Calculated properties

ScTi2Sb in Cmcm, #63 | r²SCAN | PDOS(E_F) of scandium 3d orbitals per eV per atom of Sc 1.29 | PDOS(E_F) of titanium 3d orbitals per eV per atom of Ti 0.85 | PDOS(E_F) of antimony 5s orbitals per eV per atom of Sb 0.004 | PDOS(E_F) of antimony 5p orbitals per eV per atom of Sb 0.11
RhPt8Ga6 in R-3, #148 | r²SCAN | PDOS(E_F) of rhodium 4d orbitals per eV per atom of Rh 0.69 | PDOS(E_F) of platinum 5d orbitals per eV per atom of Pt 0.33 | PDOS(E_F) of gallium 4s orbitals per eV per atom of Ga 0.030 | PDOS(E_F) of gallium 4p orbitals per eV per atom of Ga 0.23
Co3Si4 in C2/m, #12 | r²SCAN | PDOS(E_F) of cobalt 3d orbitals per eV per atom of Co 0.95 | PDOS(E_F) of silicon 3p orbitals per eV per atom of Si 0.25
Sc2AlSnC in P4/mmm, #123 | r²SCAN | PDOS(E_F) of scandium 3d orbitals per eV per atom of Sc 0.78 | PDOS(E_F) of aluminum 3p orbitals per eV per atom of Al 0.28 | PDOS(E_F) of tin 5s orbitals per eV per atom of Sn 0.052 | PDOS(E_F) of tin 5p orbitals per eV per atom of Sn 0.15 | PDOS(E_F) of carbon 2p orbitals per eV per atom of C 0.14
BaAgAuSb2 in I-4m2, #119 | r²SCAN+rVV10 | PDOS(E_F) of barium 5d orbitals per eV per atom of Ba 0.26 | PDOS(E_F) of silver 4d orbitals per eV per atom of Ag 0.038 | PDOS(E_F) of gold 5d orbitals per eV per atom of Au 0.064 | PDOS(E_F) of antimony 5s orbitals per eV per atom of Sb 0.038 | PDOS(E_F) of antimony 5p orbitals per eV per atom of Sb 0.26
half-Heusler ErPtBi | r²SCAN | PDOS(E_F) of erbium 5d orbitals per eV per atom of Er 0.035 | PDOS(E_F) of platinum 5d orbitals per eV per atom of Pt 0.001 | PDOS(E_F) of bismuth 6s orbitals per eV per atom of Bi 0.003 | PDOS(E_F) of bismuth 6p orbitals per eV per atom of Bi 0.009
ScCo4Cu in F-43m, #216 | r²SCAN | PDOS(E_F) of scandium 3d orbitals per eV per atom of Sc 0.37 | PDOS(E_F) of cobalt 3d orbitals per eV per atom of Co 0.83 | PDOS(E_F) of copper 3d orbitals per eV per atom of Cu 0.14
LaCu4Ga in Cmmm, #65 | r²SCAN | PDOS(E_F) of lanthanum 5d orbitals per eV per atom of La 1.07 | PDOS(E_F) of lanthanum 4f orbitals per eV per atom of La 0.082 | PDOS(E_F) of copper 3d orbitals per eV per atom of Cu 0.13 | PDOS(E_F) of gallium 4s orbitals per eV per atom of Ga 0.049 | PDOS(E_F) of gallium 4p orbitals per eV per atom of Ga 0.58
Zr3Pd in Pm-3n, #223 | r²SCAN | PDOS(E_F) of zirconium 4d orbitals per eV per atom of Zr 1.39 | PDOS(E_F) of palladium 4d orbitals per eV per atom of Pd 0.22
Sc2Co2CuZn5 in P4/mbm, #127 | r²SCAN | PDOS(E_F) of scandium 3d orbitals per eV per atom of Sc 0.88 | PDOS(E_F) of cobalt 3d orbitals per eV per atom of Co 0.79 | PDOS(E_F) of copper 3d orbitals per eV per atom of Cu 0.11 | PDOS(E_F) of zinc 3d orbitals per eV per atom of Zn 0.014
MnNiP6 in C2/m, #12 | r²SCAN | PDOS(E_F) of manganese 3d orbitals per eV per atom of Mn 0.86 | PDOS(E_F) of nickel 3d orbitals per eV per atom of Ni 0.069 | PDOS(E_F) of phosphorus 3p orbitals per eV per atom of P 0.077
WFeNi14 in P4/mmm, #123 | r²SCAN | PDOS(E_F) of tungsten 5d orbitals per eV per atom of W 0.66 | PDOS(E_F) of iron 3d orbitals per eV per atom of Fe 0.38 | PDOS(E_F) of nickel 3d orbitals per eV per atom of Ni 1.10